Simulation summary

With DFT (PBEsol), we obtain for the band of the symmetric Si-Cl stretch of Cl bonded to Si (mixed with the motion of the slab's own bonds; Si-Si stretch of Si bonded to three Cl and Si; one mode per cell) at the reacting site after the step Si-H* + SiCl4 → Si-SiCl3* + HCl on H-terminated Si(100)-(2×1) (one H per dimer atom) (lateral cell size 1.2 nm²) (remark: not checked against measurements; the product may have lower forms; less sure, as it couples to atoms that were held; rough, from few k-points) a sum of the two in-plane components of the infrared intensity per cell of 3.0 km/mol.
With DFT (PBEsol), we obtain for the band of the antisymmetric Si-H stretch of SiH3 bonded to N (one mode per cell) at the reacting site after the step N-H* + SiH3(NiPr2) → N-SiH3* + HNiPr2 on β-Si3N4(0001) with 6.0 NH2 and 6.0 NH per nm² (1.5 nm² cell) (remark: not checked against measurements; the product may have lower forms) an absolute IR intensity A per cell (E-field perpendicular to the surface) of 0.6 km/mol.
With r²SCAN+rVV10, we obtain for the band of the antisymmetric Si-O stretch of O bonded to two Si (one mode per cell) at the reacting site after the step O-H* + Si(nPr)Cl3 → O-Si(nPr)Cl2* + HCl on α-cristobalite SiO$_2$(101) surface with 4.9 single silanol groups per nm² (lateral cell size 1.6 nm²) (remark: not checked against measurements; the product may have lower forms) an absolute IR intensity A per cell (E-field perpendicular to the surface) of 310 km/mol.